DFT results

* Al3Ag (space group P4/nmm): rev-vdW-DF2 (remark: doubtful: the k-mesh, or the interpolation on it, may be too coarse) density of states within about 0.2 eV of the Fermi energy 0.318 states/eV per atom